crystal	symmetry	system	theory	result
PbCu2O2	I41/amd	-	r2SCAN meta-GGA	formation energy from the elements -0.73 eV/atom
U2Ru2Sn	P4/mbm	Bi incorporated on the Sn sublattice (BiSn), 1 out of 6	DFT (PBEsol)	average DOS within approximately ±0.4 eV of the Fermi level 2.087 states/eV per atom
LaPtBN	P4/nmm	Zr incorporated on the La sublattice (ZrLa), 1 out of 8	DFT (PBEsol)	substitution energy 1.17 eV
HfZr2N	Immm	-	r2SCAN meta-GGA	formation energy from the elements -1.02 eV/atom